DFT results

evGW0@PBEsol run on Ga2B3N5 (space group Cm) finished: theoretical electronic band gap = 4.18 eV
PBEsol run on AuPbSeF (space group P4/nmm) finished: theoretical electronic band gap = 0.45 eV
HISS+SOC run on V5Pb (space group Cmmm) finished: theoretical electronic band gap = 0.00 eV
rVV10 run on NbMn2Te6 (space group C2/m), at the lattice parameters of NbTi2Te6 finished: theoretical electronic band gap = 0.00 eV
PBEsol run on BiNbO4 (bismuth niobate) (space group Cmc2_1), +1.5% biaxial (001) strain at constant perpendicular cell length finished: theoretical electronic band gap = 2.25 eV; vs observed: unstrained BiNbO4 (phase not stated): band gap 2.6 eV
r²SCAN run on USb2O6 (space group P-3m1) finished: theoretical electronic band gap = 1.35 eV
HSE06 run on FeCo2Rh (space group I4/mmm) finished: theoretical electronic band gap = 0.00 eV
PBEsol run on Ti9Mn3CN2 (space group P-3m1) finished: theoretical electronic band gap = 0.00 eV
TASK run on HgSiSbAs (space group I2_12_12_1), at the lattice parameters of CdSiSbAs (remark: doubtful: the gap is so narrow that the bands may be crossed or inverted) finished: theoretical electronic band gap = 0.13 eV
HSE06 run on MoPt2 (space group Immm), at 12 gigapascals finished: theoretical electronic band gap = 0.00 eV
LDA run on ordered In0.25Al0.75As (space group I4/mmm) finished: theoretical electronic band gap = 0.00 eV
r2SCAN+rVV10 run on Ti2NbSiGe5 (space group C2), at 2 GPa finished: theoretical electronic band gap = 0.00 eV
PBEsol run on CaSbO3 (space group C2/m), at the lattice parameters of SrSbO3 finished: theoretical electronic band gap = 1.14 eV
rev-vdW-DF2 run on ZrW2C3 (space group Immm) finished: theoretical electronic band gap = 0.00 eV
mBJ run on galena (lead(II) sulfide) (space group Fm-3m), biaxial ε∥ = -0.5%, (110) plane finished: theoretical electronic band gap = 1.12 eV; vs observed: unstrained PbS (Fm-3m): band gap 0.41 eV (direct)
SCAN+rVV10 run on MgZrPt4Ga2 (space group Amm2), biaxial ε∥ = +2%, (001) plane finished: theoretical electronic band gap = 0.00 eV